First-principles data

## Mg8Cu2AlZn (space group P422), +0.5% [001] uniaxial strain
DFT (PBEsol) results
lowest ω_opt(Γ) (< 0 if imaginary): 100.4 1/cm

## CsRb2P (space group Fm-3m), fixed CsRb2As cell
HSE12s results
lowest ω_opt(Γ) (< 0 if imaginary): 47.97 1/cm